Simulation summary

According to GGA-PBEsol, In2CoSc3 (P4/mmm) ((110) plane strained biaxially by +2.4%) has a DOS near E_F (about ±0.2 eV) of 0.580 states/eV per atom, a maximum local spin moment of 0.832 μB and a mean biaxial stress (tension positive) of 3.236 GPa.